Calculated properties

With PBEsol ΔSCF on HSE06 geometries, we obtain for a Hf atom (bonded to 2 H at 1.92 to 2.00 Å and 6 O at 2.09 to 2.57 Å; bonded to the added H; 1.3 Å into the monoclinic HfO2 from the interface) at an O vacancy with added 2 H (charge -2; 1.2 Å into the monoclinic HfO2 from the interface) in a stack of monoclinic HfO2(001) on amorphous SiO2 (remark: atoms' shifts narrowly missed their lab check; one small model of the interface; the frozen core made Hf's shifts 21% too large in test molecules) a Hf 4f binding energy shift with respect to the average peak position within the monoclinic HfO₂ without the defect of -1.50 eV, a Hf 4f binding-energy shift excluding final-state screening, referenced to the average inside monoclinic HfO₂ without the defect of -0.75 eV and a final-state relaxation contribution to the Hf 4f BE shift relative to the average for atoms inside pristine monoclinic HfO₂ of -0.75 eV. With PBEsol ΔSCF on r²SCAN geometries, we obtain for a Hf atom (bonded to 5 O at 1.89 to 2.12 Å; 3.5 Å from the defect's centre; 3.4 Å into the amorphous HfO2 from the electrode's outer plane) at La on Hf's site (2.9 Å into the amorphous HfO2 from the electrode's outer plane) in a stack of TiN(001)/a-HfO₂/TiN(001) MIM structure with 5.2 added oxygen atoms per nm² (remark: atoms' shifts narrowly missed their lab check; one small model of the interface; the stack has a lower, rebuilt form; includes a wider rearrangement of the stack; atoms move off their sites; the frozen core made Hf's shifts 21% too large in test molecules) a XPS binding-energy shift of Hf 4f from the same atom's defect-free value of -0.75 eV, an initial-state term of ΔEB(Hf 4f) relative to the same atom in the defect-free model of -0.84 eV and a final-state component of the Hf 4f CLS vs. the same atom in the defect-free cell of 0.09 eV.